First-principles data

| formula | space group | system | functional | remark | specific surface energy [J m⁻²] |
|---|---|---|---|---|---|
| Rh₃Pt | I4/mmm, no. 139 | (100) surface, 7.6 Å slab | r2SCAN+D3(BJ)-ATM | - | 2.79 |
| NaAg₂TlSe₂ | P3̄m1, no. 164 | (112̄0) surface, 6.7 Å slab | r2SCAN meta-GGA | - | 0.45 |
| CrIr5 | Cmmm | (010) surface, 5.7 Å film | HSE12 | doubtful: it includes the strain energy of another functional's geometry | 3.26 |
| BaZnO₂ | Pna2₁, no. 33 | (010) surface, 11.0 Å slab | r2SCAN+D3(BJ) | - | 0.70 |
| W₅Ag | Cmmm, no. 65 | (100) surface, 9.1 Å slab | GGA-PBEsol | - | 2.81 |
| BaPt2As2 | I4/mmm | (100) surface, 4.5 Å film | HSEsol | doubtful: it includes the strain energy of another functional's geometry | 1.00 |
| Sc₂HfNiCu₂Al₃ | Amm2, no. 38 | (010) surface, 17.9 Å slab | r2SCAN meta-GGA | - | 1.87 |
| Ru₂CoNi₃ | P3m1, no. 156 | (112̄0) surface, 7.8 Å slab | HSE06 hybrid DFT | doubtful: it includes the strain energy of another functional's geometry | 2.25 |
| Co₂Pt | I4/mmm, no. 139 | (110) surface, 3.7 Å slab | PBEsol+SOC | - | 2.58 |
| BaSbAs | P3m1, no. 156 | (112̄0) surface, 9.6 Å slab | r2SCAN meta-GGA | - | 0.32 |
| UCu₂Ge₂ | I4/mmm, no. 139 | (100) surface, 7.9 Å slab | r2SCAN meta-GGA | - | 1.62 |
| In2F3 | C2/m | (110) surface, 8.2 Å film | rVV10 | doubtful: it includes the strain energy of another functional's geometry | 0.33 |